Calculated properties

According to vdW-DF3-opt2, a 2D form of InSiTe₃ has a valence band maximum below the vacuum level of 5.48 eV. At the r2SCAN meta-GGA level, the (110) surface of SnGe3 (I-42d) (4.2 Å film, hydrogen-capped) shows a valence band maximum below the vacuum level of 5.03 eV. According to r2SCAN meta-GGA, a 2D form of CdCl2-type CoCl₂ (3 ML) has a valence band maximum below the vacuum level of 6.80 eV. According to DFT-LDA, the (100) surface plane of CoBiO₃ (Pnma, orthorhombic) (slab thickness = 10.9 Å) has a valence band maximum below the vacuum level of 5.07 eV. According to DFT-LDA, the (001) surface plane of CsC₂N₅ (C2/c, monoclinic) (slab thickness = 15.0 Å) has a valence band maximum below the vacuum level of 6.59 eV. At the DFT (PBEsol) level, the (100) surface plane of AlInPAs (Pmn2₁, orthorhombic) (slab thickness = 6.1 Å) shows a valence band maximum below the vacuum level of 5.43 eV. At the DFT (PBEsol) level, a (112̄0)-oriented slab of Y₂CF₂ (approximately 7 Å thick, indexed in the ordered unit cell, with Bi on the outermost Y sites) shows a valence band maximum below the vacuum level of 3.71 eV. At the DFT (PBEsol) level, the (010) surface plane of K₂RbCl₃ (Immm, orthorhombic) (slab thickness = 9.5 Å) shows a valence band maximum below the vacuum level of 6.16 eV. According to TASK, the (112̄0) surface plane of BeNaSb (P6₃/mmc, hexagonal) (slab thickness = 6.2 Å) has a valence band maximum below the vacuum level of 4.58 eV. According to DFT (PBEsol), the (11-20) surface of RbGaSbH (P3m1) (8.7 Å film) has a valence band maximum below the vacuum level of 4.21 eV. At the HSE06 hybrid DFT level, an aluminum substitutional on molybdenum (Al_Mo) in a sheet of MoTe₂ (1/12 substitution) (remark: doubtful) shows a valence band maximum below the vacuum level of 5.28 eV. According to r2SCAN+rVV10, a 2D form of SnPbSSe (Pm, monoclinic) (2 ML) (remark: doubtful) has a valence band maximum below the vacuum level of 5.18 eV. At the r2SCAN meta-GGA level, the (010) surface plane of OsK₂Cs₂O₄ (C2/m, monoclinic) (slab thickness = 6.4 Å) shows a valence band maximum below the vacuum level of 1.52 eV. According to HSE06 hybrid DFT, the (100) surface plane of ordered Hg₀.₄Zn₀.₆S (Imm2, orthorhombic) (slab thickness = 7.8 Å) has a valence band maximum below the vacuum level of 6.53 eV. According to r2SCAN meta-GGA, the (110) surface plane of Ti₂Bi₂O₇ (C2/m, monoclinic) (slab thickness = 16.7 Å) has a valence band maximum below the vacuum level of 6.42 eV. At the HSE06+D3(BJ) level, a 2D form of SbSeO (C2, monoclinic) (2 ML) shows a valence band maximum below the vacuum level of 5.67 eV. According to HSE06 hybrid DFT, the (110) surface plane of BiNa₂Cs (Fm3̄m, cubic) (slab thickness = 11.5 Å) has a valence band maximum below the vacuum level of 2.48 eV. According to DFT (PBEsol), the (112̄0) surface plane of GaPdO₂ (R3̄m, rhombohedral) (slab thickness = 5.9 Å) has a valence band maximum below the vacuum level of 4.99 eV. According to HSE06 hybrid DFT, the (100) surface plane of AuNaO₂ (Cmcm, orthorhombic) (slab thickness = 7.2 Å) has a valence band maximum below the vacuum level of 5.63 eV. At the HSEsol level, the (112̄0) surface plane of LuYO₃ (R3c, rhombohedral) (slab thickness = 5.7 Å) shows a valence band maximum below the vacuum level of 6.55 eV. According to r2SCAN meta-GGA, the (100) surface plane of ZnHg₂CdS₄ (I4̄2m, tetragonal) (slab thickness = 11.5 Å) has a valence band maximum below the vacuum level of 6.51 eV. At the r2SCAN+D3(BJ) level, the (100) surface plane of ordered In₀.₆Ga₀.₄As (C2, monoclinic) (slab thickness = 18.7 Å) shows a valence band maximum below the vacuum level of 4.62 eV. At the DFT (PBEsol) level, the (001) surface of Rb2TlBr3 (Immm) (7.2 Å film) shows a valence band maximum below the vacuum level of 4.60 eV. At the rVV10 level, a 2D form of TiZr₂HfS₈ (Pm, monoclinic) (2 ML) shows a valence band maximum below the vacuum level of 6.41 eV. According to r2SCAN meta-GGA, the (100) surface plane of PrTeCl (P4/nmm, tetragonal) (slab thickness = 4.4 Å) has a valence band maximum below the vacuum level of 6.01 eV. At the DFT (PBEsol) level, the (010) surface plane of Zr₂MnIn₂Se₆ (C2/m, monoclinic) (slab thickness = 11.3 Å) shows a valence band maximum below the vacuum level of 4.88 eV. According to HSE12, the (100) surface of BeZn2Te3 (Imm2) (10.4 Å film) has a valence band maximum below the vacuum level of 5.89 eV. According to DFT-LDA, the (010) surface plane of SnNaF₂Br (P2₁/m, monoclinic) (slab thickness = 8.1 Å) has a valence band maximum below the vacuum level of 5.89 eV. According to r2SCAN meta-GGA, the (100) surface plane of ordered In₀.₆Al₀.₄Sb (I4̄m2, tetragonal) (slab thickness = 4.5 Å) has a valence band maximum below the vacuum level of 5.03 eV. According to DFT (PBEsol), the (010) surface plane of Cd₃MgS₂Te₂ (Cm, monoclinic) (slab thickness = 4.3 Å) has a valence band maximum below the vacuum level of 5.80 eV. At the DFT-LDA level, the (110) surface plane of TaRb₃Se₂Po₂ (Fmm2, orthorhombic) (slab thickness = 21.2 Å) (remark: doubtful: the cell isn't fully relaxed) shows a valence band maximum below the vacuum level of 4.88 eV. According to HSE06+D3(BJ), a 2D form of ordered Hf₀.₆Ti₀.₄S₂ (C2/m, monoclinic) (2 ML) has a valence band maximum below the vacuum level of 6.72 eV.